LuPt (No. 63), wavelength: 633, thickness: 10 by PBEsol → minimum plasma energy over polarizations 4.27 eV, ratio of the second-largest to the largest principal plasma energy 0.81, reflectivity at 633 nm 56 %, plasmonic quality factor −ε1/ε2 at 633 nm 0.03, CIELAB lightness 78, color coordinate a* 1
PtGaGe (F-43m), wavelength: 300, thickness: 10 by PBEsol → minimum plasma energy over polarizations 6.75 eV, ratio of the second-largest to the largest principal plasma energy 1, reflectivity at 300 nm 53 %, plasmonic quality factor −ε1/ε2 at 300 nm 0.63, CIELAB lightness 79, color coordinate a* 4
RaAc2Te3S3 (Pmmn), wavelength: 1064, thickness: 10 by r2SCAN → minimum plasma energy over polarizations 0.11 eV, ratio of the second-largest to the largest principal plasma energy 0.96, width of the transparency window above the lowest plasmon 0.38 eV, reflectivity at 1064 nm 70 %, plasmonic quality factor −ε1/ε2 at 1064 nm 6.51, CIELAB lightness 79
LiNiGe (No. 129), wavelength: 633, thickness: 10 by r2SCAN → minimum plasma energy over polarizations 1.64 eV, reflectivity at 633 nm 60 %, plasmonic quality factor −ε1/ε2 at 633 nm 0.44, CIELAB lightness 80, color coordinate a* -2, CIE 1976 colour parameter b* 18